Simulation summary

Task: estimate the DFT-r2SCAN result for a vacant Ge site near the interface between a SiO<sub>2</sub> layer and the underlying Si<sub>0.5</sub>Ge<sub>0.5</sub>(001) held at the in-plane lattice constant of Si (9.0 Å into the Si0.5Ge0.5 from interface 2, at a site bonded to 2 Ge + 2 Si) (remark: one site in one model; one charge is only metastable; a nearby site is lower; a lower state of another sort isn't counted; the same calculation in HSE06 missed its lab check).
Answer: thermodynamic charge transition level ε(+1/0) referenced to the Si<sub>0.5</sub>Ge<sub>0.5</sub> valence band maximum -0.36 eV